First-principles data

[r2SCAN+U] Nb9WO25 (space group C2, monoclinic): mean Bader atomic volume of niobium = 9.5 Å^3, mean Bader atomic volume of tungsten = 10.7 Å^3, mean Bader atomic volume of oxygen = 15.1 Å^3
[r²SCAN] SrCuSi3 (space group I4mm, tetragonal): optical reflectivity R at 450 nm = 57 %, optical reflectivity R at 550 nm = 57 %, optical reflectivity R at 633 nm = 53 %, optical reflectivity R at 650 nm = 54 %
[r²SCAN] Ni6RhCu (space group Fmmm, orthorhombic): density of states at the Fermi level = 1.07 per eV per atom
[r²SCAN] ordered Mg0.5Cd0.5Cr2Se4 (space group F-43m, cubic): depth of the opposite-spin VBM below the overall VBM = 0.10 eV, E_CBM(opposite spin) − E_CBM = 0.34 eV